Compound	Symmetry	Case	Functional	Remark	Result
4H-SiC	-	Hf replacing Si, 4H polytype, charge 0, on the Si site with 4 C at 1.88 to 1.89 Å	r2SCAN meta-GGA	such values missed their lab check	initial-state C 1s binding-energy shift from the perfect crystal (mean over 3 atoms 2.1 Å from the defect's centre, the lower in value of 2 sorts there) -0.56 eV; initial-state C 1s binding-energy shift from the perfect crystal (one atom 2.1 Å from the defect's centre, the higher in value of 2 sorts there) -0.49 eV; initial-state C 1s binding-energy shift from the perfect crystal (one atom 3.0 Å from the defect's centre) 0.32 eV; initial-state C 1s binding-energy shift from the perfect crystal (mean over 2 atoms 3.6 Å from the defect's centre) 0.08 eV
C	Fd-3m	interstitial B, charge +1	r2SCAN meta-GGA	such values missed their lab check	initial-state C 1s binding-energy shift from the perfect crystal (mean over 2 atoms 2.6 Å from the defect's centre, the higher in value of 2 sorts there) 1.13 eV; initial-state C 1s binding-energy shift from the perfect crystal (mean over 4 atoms 3.1 Å from the defect's centre) 1.04 eV